{"formula": "Ca3Zn4", "sg": "#71", "xc": "HSE06", "density of states within about 0.4 eV of the Fermi level [states/eV per atom]": 0.564}
{"formula": "Al3CuHf3Ir2", "sg": "#189", "case": "(10-10) face, 6.2 Å thick film", "xc": "LDA", "work function [eV]": 3.99}
{"formula": "C2Hf4N3Nb", "sg": "#107", "xc": "r²SCAN", "lattice constant a [Å]": 3.208, "lattice constant c [Å]": 22.79}
{"formula": "NiPt2Zr5", "sg": "#115", "xc": "vdW-DF3-opt1", "theoretical band gap [eV]": 0.00}